{"formula": "wurtzite AlN", "sg": "P63mc", "case": "Zr on Al's site, charge -1, spin 1, about C3v symmetry, nucleus: Al with 4 N at 1.83 to 1.90 Å, 3.2 Å from the atom with the most spin, mean of 6 alike", "xc": "HSE06 hybrid DFT", "remark": "the isotropic part lacks core polarization", "²⁷Al Fermi contact coupling A_iso [MHz]": 9.99, "²⁷Al dipolar hyperfine coupling b (A∥ = a_iso + 2b) [MHz]": 0.61}
{"formula": "α-alumina", "sg": "No. 167", "case": "complex formed by N at the O position and Y at the Al position (N_O–Y_Al), charge 0, spin 1/2, about C1 symmetry, nucleus: Al with 5 O at 1.86 to 2.00 Å and 1 N at 1.88 Å, 1.88 Å from the atom with the most spin", "xc": "HSE06 hybrid DFT", "remark": "the isotropic part lacks core polarization", "²⁷Al Fermi contact coupling A_iso [MHz]": -29.6, "²⁷Al dipolar hyperfine coupling b (A∥ = a_iso + 2b) [MHz]": 0.70}